Bi2ZnFeTe5 (C2/m) by r²SCAN+rVV10 => density 7.03 g/cm³, energy above competing phases 152 meV/atom, cohesive energy 2.83 eV/atom, states at Fermi level 0.20 per eV per atom
orthorhombic ZnTa$_{2}$N$_{4}$ (Pmn2$_{1}$, no. 31) by DFT-r2SCAN => density 9.82 g/cm³, cohesive energy 6.16 eV/atom
triclinic Cr$_{2}$VO$_{5}$ (P-1, no. 2) by r²SCAN+U => formation energy -2.4 eV per atom
rhombohedral Mo$_{2}$O$_{3}$ (R-3c, no. 167), double counting: following, bands: r2scan, kelvin: 600 by r²SCAN+DMFT at 600 K, paramagnetic => gap of the paramagnet by DMFT 0.0 eV, paramagnet's largest lasting local moment along one axis by DMFT 1.61 μB, largest instantaneous local moment along one axis by DMFT 2.20 μB